DFT results

BH3(ads) on Cl-precovered Ir(111) with an Cl areal density of 7.8 × 10^14 cm⁻², 1.03 nm² cell by rev-vdW-DF2 (remark: the layer rearranges into a higher form than its reference, and a lower one may exist; the search may have missed a lower arrangement of the layer) -> closest B(ads)–Ir(surf) contact 2.16 angstrom, closest H(ads)–Ir(surf) contact 1.66 angstrom, longest boron-hydrogen bond length in the adsorbate 1.52 angstrom